First-principles data

1. Ca3Al2O6 (C2/m): r2SCAN total magnetic moment per atom 0.00 μB per atom
2. CaGeTe2 (R-3m): r2SCAN total magnetic moment per atom 0.00 μB per atom
3. perovskite LaInO3: r2SCAN total magnetic moment per atom 0.00 μB per atom
4. SrInAl (C2/m): r2SCAN total magnetic moment per atom 0.00 μB per atom
5. Fe4Si (I4/m): r2SCAN total magnetic moment per atom 2.01 μB per atom
6. KCu4As2 (R-3m): r2SCAN total magnetic moment per atom 0.00 μB per atom
7. Mn2Fe3Ga3 (Pmmm): r2SCAN total magnetic moment per atom 1.69 μB per atom
8. zinc blende Ge0.5Si0.5 (F-43m): r2SCAN0 total magnetic moment per atom 0.00 μB per atom